Computed values

The (0001) surface of Y2Ru3Ir [P63/mmc] (ending in half a plane of Ir over Y) was studied in r2SCAN meta-GGA, where its directionally averaged tensile surface stress equals 2.8 N/m. The (010) surface plane of orthorhombic Rb2UF6 [Cmcm] (terminated by 2 F, with 2 Rb beneath) was studied in r²SCAN+U, where its directionally averaged tensile surface stress equals 0.1 N/m. The (001) surface plane of monoclinic TaCo2B [P2_1/c] (Ta-terminated, with B beneath) was studied in r2SCAN meta-GGA, where its directionally averaged tensile surface stress equals 3.3 N/m. The (111) surface plane of cubic ZrZn [Pm-3m] (terminated by half a plane of Zn, with Zr beneath) was studied in r2SCAN meta-GGA, where its directionally averaged tensile surface stress equals 1.4 N/m. Within r²SCAN+rVV10, the (101) surface plane of triclinic AgBi2F12 [P-1] (F-terminated, with F and F beneath) is found to have a directionally averaged tensile surface stress of 0.2 N/m. Within r2SCAN meta-GGA, the (10-10) surface plane of hexagonal HfRuSi [P-62m] (Hf-terminated, with Si beneath) is found to have a directionally averaged tensile surface stress of 4.3 N/m. The (100) surface plane of tetragonal Mn2FeAl3 [P4/mmm] (terminated by half a plane of Mn2Fe, with 3 Al beneath) was studied in r2SCAN meta-GGA, where its directionally averaged tensile surface stress equals 1.6 N/m. The (112) surface of SrRh2B2N [I4/mmm] (ending in B over SrRh2N) was studied in r2SCAN meta-GGA, where its directionally averaged tensile surface stress equals 1.4 N/m. Within r2SCAN meta-GGA, the (110) surface of Sc3ZnO [Pm-3m] (ending in half a plane of Sc over ScZnO) is found to have a directionally averaged tensile surface stress of 2.0 N/m. The (103) surface plane of orthorhombic Sc2Te3 [Fddd] (Sc2Te3-terminated, with Sc2Te3 beneath) was studied in r²SCAN+rVV10, where its directionally averaged tensile surface stress equals 0.7 N/m. The (331) surface plane of cubic In8IrO8 [Fm-3m] (O-terminated, with half a plane of In, O, 2 O, half a plane of In and Ir beneath) was studied in r2SCAN meta-GGA, where its directionally averaged tensile surface stress equals 0.8 N/m. The (010) surface plane of orthorhombic Ti2Ge3Si [Pmma] (terminated by half a plane of TiGeSi, with TiGe2 beneath) was studied in r2SCAN meta-GGA, where its directionally averaged tensile surface stress equals 2.1 N/m. Within r2SCAN meta-GGA, the (001) surface plane of orthorhombic Tm3Ir [Pnma] (terminated by 2 Tm, with Tm beneath) is found to have a directionally averaged tensile surface stress of 1.8 N/m. Within r2SCAN meta-GGA, the (211) surface of Mg13Al14 [Im-3m] (ending in MgAl (out of MgAl3) over Al, Mg2Al2, 2 Al (out of MgAl3) and 2 Mg) is found to have a directionally averaged tensile surface stress of 1.4 N/m. The (10-1) surface plane of monoclinic SrZnV2O7 [P2_1/c] (O-terminated, with ZnO and VO beneath) was studied in r2SCAN meta-GGA, where its directionally averaged tensile surface stress equals 1.1 N/m. The (101) surface of NbS3-HP [P21/m] (ending in S over half a plane of S and NbS) was studied in r²SCAN+rVV10, where its directionally averaged tensile surface stress equals 0.4 N/m. Within r2SCAN meta-GGA, the (001) surface of LaMgPdGe2 [I-4m2] (ending in half a plane of La over Ge) is found to have a directionally averaged tensile surface stress of 1.1 N/m. The (0001) surface plane of sudburyite (PdSb) [P6_3/mmc] (terminated by half a plane of Sb, with Pd beneath) was studied in r2SCAN meta-GGA, where its directionally averaged tensile surface stress equals 1.8 N/m. The (001) surface plane of tetragonal BaSc2Bi2S [P4/mmm] (terminated by half a plane of Ba, with Bi beneath) was studied in r²SCAN+rVV10, where its directionally averaged tensile surface stress equals 0.0 N/m. Within r²SCAN+rVV10, the (110) surface plane of rock-salt ThSb (ThSb-terminated, with ThSb beneath) is found to have a directionally averaged tensile surface stress of 1.2 N/m. The (101) surface of Sc2MoO6 [P42/mnm] (ending in ScO over O) was studied in r2SCAN meta-GGA, where its directionally averaged tensile surface stress equals -1.7 N/m. Within r2SCAN meta-GGA, the (101) surface plane of orthorhombic ErNiSn [Pnma] (Er-terminated, with ErNiSn beneath) is found to have a directionally averaged tensile surface stress of 0.2 N/m. The (112) surface plane of tetragonal MgTaIr2 [I4/mmm] (MgTaIr2-terminated, with MgTaIr2 beneath) was studied in r2SCAN meta-GGA, where its directionally averaged tensile surface stress equals 2.9 N/m. The (101) surface plane of tetragonal EuCo2As2 [I4/mmm] (terminated by half a plane of Eu, with Co beneath) was studied in r2SCAN meta-GGA, where its directionally averaged tensile surface stress equals 0.0 N/m. Within r²SCAN+U, the (101) surface of Fe3Si2O8 [P21/c] (ending in O over O and SiO2) is found to have a directionally averaged tensile surface stress of -0.4 N/m. The (001) surface plane of triclinic Ba3Nb2O2(PO4)4 [P-1] (O-terminated, with BaO beneath) was studied in r2SCAN meta-GGA, where its directionally averaged tensile surface stress equals 0.0 N/m. The (101) surface of Sr3Ru2O7 [I4/mmm] (ending in half a plane of Sr over O, Sr and O) was studied in r2SCAN meta-GGA, where its directionally averaged tensile surface stress equals 1.5 N/m. Within r²SCAN+rVV10, the (001) surface plane of monoclinic Cs4PbO3 [P2_1] (Cs-terminated, with 2 Cs beneath) (remark: The ionisation energy lies outside the usual range, so it may be wrong) is found to have a directionally averaged tensile surface stress of 0.5 N/m. The (10-11) surface plane of rhombohedral MnCo2Al4 [R-3m] (Al-terminated, with Co, Al and Mn beneath) was studied in r2SCAN meta-GGA, where its directionally averaged tensile surface stress equals 0.5 N/m. The (100) surface of Mg5Pd10Si16 [F-43m] (ending in Pd over 4 Si) was studied in r2SCAN meta-GGA, where its directionally averaged tensile surface stress equals 1.0 N/m. Within r2SCAN meta-GGA, the (130) surface plane of orthorhombic Sc2TaRu3 [Cmmm] (terminated by half a plane of Ru, with Sc2Ta beneath) is found to have a directionally averaged tensile surface stress of 0.7 N/m. The (100) surface plane of monoclinic Se2S [C2] (Se-terminated, with S beneath) was studied in r²SCAN+rVV10, where its directionally averaged tensile surface stress equals 0.3 N/m.